DFT results

[HSE06-D3(BJ)//r²SCAN+rVV10] bare Si(100), with buckled dimers (p(2×2)), reaction GaMe3 → GaMe2* + Me* (dissociative adsorption), lateral cell size 1.18 nm² (remark: not checked against measurements): adsorption energy before reaction (negative if bound) = -0.56 eV, reaction energy (from the separated reactants to the product) = -3.04 eV
[r²SCAN+rVV10] amorphous SiO2 with 1.4 free OH per nm², etch step (*O)2SiF2 + Cl2(g) → (*O)SiClF2 + *OCl (Cl2 breaking the Si-O back bond; once the site has reacted with 1 HF), at the Si that starts bonded to F at 1.58, F at 1.58, O at 1.59 and O at 1.60 Å, whose 1.59 Å bond breaks, 1.45 nm² cell (remark: not checked against measurements; one patch of a glass that a learned potential made; one site of one small amorphous model; the surface is metastable, as it has a lower form): adsorption energy before reaction (negative if bound) = -0.38 eV, reaction energy (from the separated reactants to the product) = 1.28 eV, reaction energy (from the separated reactants to the product, at the best site found) = 1.19 eV
[HSE06-D3(BJ)//r²SCAN+rVV10] Cl/Si(001)-(2×1), reaction GeH2(g) + Cl* → GeH2Cl* (insertion in a surface bond) at a surface Ge atom next to Ge, lateral cell area of 2.36 nm² (remark: not checked against measurements): adsorption energy before reaction (negative if bound) = -0.63 eV, reaction energy (from the separated reactants to the product) = -2.36 eV